First-principles data

Q: What does HSE06 ΔSCF on r2SCAN geometries give for a sulfur–tellurium defect pair ($\mathrm{S_{Si}}$–$\mathrm{Te_{Si}}$) in elemental silicon-I (charge +2, atom: Te with 3 Si at 2.57 Å and 1 S at 3.22 Å, part of the defect) (remark: such values missed their lab check, which had only other elements; one k-point can split like atoms by about 0.3 eV)?
A: The core-level Te 3d binding-energy shift (relative to Te on Si's site at charge +2) is -0.85 eV.